First-principles data

[r²SCAN] tetragonal Mg4SrGe3 [P4/mmm], neutral missing magnesium atom, 32-site supercell: mean radial displacement of the defect's first coordination shell (positive outward) = 0.023 Å, maximum displacement of a host atom from its unrelaxed position = 0.178 Å
[GGA-PBEsol] Sn3Ba, (0001) thin film, approx. thickness 8 Å, Ga instead of the outermost Sn (remark: doubtful): D(E) averaged from about 0.2 eV below to about 0.2 eV above E_F = 0.387 states/eV per atom
[r²SCAN] tetragonal Pd5CoAs [P4/mmm], neutral missing cobalt atom, 28-atom host supercell, chemical potentials taken from the elemental phases: E_f = 1.31 eV
[HSE] cubic InNi4Y [F-43m], neutral yttrium on the indium site, 24-atom host supercell, chemical potentials taken from the elemental phases (remark: doubtful: it includes the strain energy of another functional's geometry): E_f = 0.01 eV
[GGA-PBEsol] tetragonal ZnCdMg2Se4(1 0 0) surface [I-42m], t_film = 11.8 Å: conduction band minimum below the vacuum level = 5.30 eV
[HSE] rhombohedral TaBiBa2O6, neutral interstitial oxygen, 40-atom host supercell, chemical potentials taken from the elemental phases (remark: doubtful: it includes the strain energy of another functional's geometry): E_f = 0.81 eV
[MACE-MPA-0 (machine-learned potential)] trigonal Pd3Co5 [P3m1]: formation energy from the elements = 0.07 eV atom⁻¹
[r²SCAN] monoclinic Al2Ga3As3Sb2(0 1 0) surface [Cm], t_film = 6.2 Å: computed energy band gap = 0.40 eV
[PET-OMat-S (machine-learned potential)] SrPtGa2Si [Fmm2]: V/N = 20.3 Å^3/atom
[GGA-PBEsol] tetragonal Co2SmGe2(1 0 1) surface [I4/mmm], t_film = 11.0 Å: E_vac − E_F = 4.56 eV
[r²SCAN] rhombohedral VTaHfC2(11-20) surface [R3m], t_film = 7.8 Å: D(E) averaged from about 0.2 eV below to about 0.2 eV above E_F = 0.509 states/eV per atom
[r²SCAN+D3(BJ)] monoclinic Mo2SSe2Te [C2/m], two-dimensional crystal, 2L: VBM depth below vacuum = 5.80 eV
[SCAN+rVV10] tetragonal AlGaN2 [P4/nmm], neutral missing aluminum atom, 32-site supercell: computed max. energy gap near E_F = 1.696 eV, computed HOMO-LUMO gap = 0.000 eV
[HSE] monoclinic Zn3SSe2 [Cm], neutral missing selenium atom (site 4 of 4), 36-site supercell: mean radial displacement of the defect's first coordination shell (positive outward) = -0.288 Å, maximum displacement of a host atom from its unrelaxed position = 0.586 Å
[AM05] trigonal WTiP2 [P-3m1], neutral titanium on the tungsten site, 36-site supercell: D(E) averaged from about 0.4 eV below to about 0.4 eV above E_F = 0.498 states/eV per atom
[HSE] trigonal BaBPO5 [P3121], nitrogen substitutional on oxygen (next to 1 B and 1 P), 1 in every 15 substituted: unit-cell parameter a = 7.158 Å, unit-cell parameter c = 7.019 Å, average bond length at the dopant site (2 nearest neighbors) = 1.594 Å, relative change in mean atomic volume = 0.985 %
[HSE] ω-WB2, gallium substitutional on tungsten, 1 in every 16 substituted: D(E) averaged from about 0.4 eV below to about 0.4 eV above E_F = 0.223 states/eV per atom
[r²SCAN] tetragonal Ir2TaZr [P4/mmm], neutral zirconium on the tantalum site, 32-atom host supercell, chemical potentials taken from the elemental phases: E_f = -0.26 eV
[PET-OMAD-S (machine-learned potential)] tetragonal PtPdGe [P4/nmm]: frequency of the lowest Γ-point optical mode (negative values denote imaginary frequencies) = 50.36 cm⁻¹
[r²SCAN+SOC] orthorhombic MgBaH4(1 1 0) surface [Cmcm], t_film = 3.9 Å: surface energy σ = 0.54 J/m²
[GGA-PBEsol] tetragonal Al2GaInP4 [P-4m2], lead substitutional on aluminum (site 3 of 3), 1 in every 8 substituted: computed max. energy gap near E_F = 0.592 eV, computed HOMO-LUMO gap = 0.000 eV
[TM] hexagonal HfB2, titanium substitutional on hafnium, 1 in every 8 substituted: D(E) averaged from about 0.4 eV below to about 0.4 eV above E_F = 0.109 states/eV per atom
[HSE] tetragonal SnCu8(0 0 1) surface [I4/mmm], t_film = 3.7 Å: D(E) averaged from about 0.2 eV below to about 0.2 eV above E_F = 0.279 states/eV per atom
[r²SCAN] trigonal RuV2(0001) surface [P-3m1], t_film = 13.3 Å: surface energy σ = 2.93 J/m²
[HSEsol] Sn2Si5C [Pm], B substituting for C, 1 in 4: D(E) averaged from about 0.4 eV below to about 0.4 eV above E_F = 0.131 states/eV per atom
[PET-OMat-S (machine-learned potential)] orthorhombic Co2IrCr [Cmcm]: V/N = 11.6 Å^3/atom
[PET-OMAD-S (machine-learned potential)] monoclinic ZnPtCu3 [C2/c]: V/N = 12.5 Å^3/atom
[r²SCAN+D3(BJ)-ATM] trigonal ScY3C2Se2(11-20) surface [P3m1], t_film = 7.3 Å (remark: doubtful: it includes the strain energy of another functional's geometry): surface energy σ = 1.46 J/m²
[HSE06+D3(BJ)] triclinic Ga8Te3S5 [P1], bromine substitutional on sulfur (site 4 of 5), 1 in every 10 substituted: computed max. energy gap near E_F = 0.605 eV, computed HOMO-LUMO gap = 0.000 eV
[r²SCAN] hexagonal Cu3Ni(11-20) surface [P-6m2], t_film = 3.7 Å: magnetic moment = 0.17 μ_B/atom
[r²SCAN] hexagonal CdCuGd(10-10) surface [P-62m], t_film = 6.4 Å: E_vac − E_F = 3.21 eV
[GGA-PBEsol] tetragonal Sn2Ni5Pt [I4/mmm], germanium substitutional on tin, 1 in every 8 substituted: substitution energy = -0.10 eV